First-principles data

| crystal | case | method | remark | result |
|---|---|---|---|---|
| clean TiN (100) facet | reaction [C8H17O3P]H* + MoCl5 → [C8H17O3P]MoCl4* + HCl at a full inhibitor layer of octylphosphonic acid (bound by OctPO3H2 → PC8H18O3* + ½ H2; 5.0 per nm²), less one molecule per cell,, surface cell area 1.78 nm² | optB88-vdW//r2SCAN+rVV10 | not checked against measurements | adsorbed-product state energy with respect to the isolated reactants -0.62 eV |
| OH-terminated amorphous HfO2 (6.7 OH nm⁻²) | reaction C8H11O2Si* + H2O → C8H12O3Si + H* at a full inhibitor layer of trimethoxy(phenyl)silane (bound by SiPh(OMe)3 + H* → SiC8H11O2* + CH4O; 2.5 per nm²), surface cell area 1.19 nm² | optB88-vdW//r2SCAN+rVV10 | r2SCAN+rVV10 missed its lab check on layers' densities and losses; one patch of a glass that a learned potential made | adsorbed-product state energy with respect to the isolated reactants 0.23 eV; reaction energy including product desorption, relative to the separated reactants 1.51 eV; desorption energy of the gaseous by-product 1.28 eV |
| OH-terminated amorphous SiO2 (4.1 OH nm⁻²) | reaction [C6H5O]* + HfCl4 → Cl* + [C6H5O]HfCl3 at a full inhibitor layer of phenol (bound by phenol + OH* → C6H5O* + H2O; 4.1 per nm²), less one molecule per cell,, surface cell area 1.45 nm² | rev-vdW-DF2//r2SCAN+rVV10 | not checked against measurements; one patch of a glass that a learned potential made; the slab has a lower form | adsorbed-product state energy with respect to the isolated reactants -0.07 eV; reaction energy including product desorption, relative to the separated reactants 0.60 eV |
| bare W(110) | reaction [C4H9S]* + WOCl4 → Cl* + [C4H9S]WOCl3 at a full inhibitor layer of butanethiol (bound by BuSH → C4H9S* + ½ H2; 6.1 per nm²), less one molecule per cell,, 1.48 nm² cell | optB88-vdW//r2SCAN+rVV10 | not checked against measurements; the reference layer relaxed to a lower form | reaction energy including product desorption, relative to the separated reactants 1.13 eV |
| bare copper(111) | reaction C8H17S* + H2 → OctSH + H* at a full inhibitor layer of 1-octanethiol (bound by OctSH → C8H17S* + ½ H2; 6.1 per nm²), surface cell area 1.48 nm² | RPBE//r2SCAN+rVV10 | r2SCAN+rVV10 missed its lab check on layers' densities and losses | adsorbed-product state energy with respect to the isolated reactants 0.99 eV; reaction energy including product desorption, relative to the separated reactants -1.31 eV; ΔE_rxn (separated reactants → separated products, surface annealed) -1.51 eV; desorption energy of the gaseous by-product -2.30 eV |
| bare Ru(0001) | reaction [C5H6O2]H* + Ru(acac)2(CO)2 → [C5H6O2]Ru(acac)(CO)2* + Hacac (Ru(acac)2(CO)2 = bis(acetylacetonato)dicarbonylruthenium) at a full inhibitor layer of acetylacetone (enol) (bound by Hacac → C5H7O2* + ½ H2; 2.5 per nm²), 1.57 nm² cell | rev-vdW-DF2//r2SCAN+rVV10 | not checked against measurements | adsorbed-product state energy with respect to the isolated reactants 0.99 eV |
| Si(100)-(2×1), with one H on each dimer atom, carrying the product of Si-H* + Ru(cymene)(chd) → Si-Ru(cymene)(chd·H)* | reaction Ru(cymene)(chd·H)* + H2 → Ru(chd·H)(H2)* + cymene (with further changes of bonds), 1.18 nm² cell | rev-vdW-DF2//r2SCAN+rVV10 | not checked against measurements; other bonds change too; the gaseous product is hardly bound there; the precursor's own reaction is doubtful | adsorbed-product state energy with respect to the isolated reactants 0.24 eV |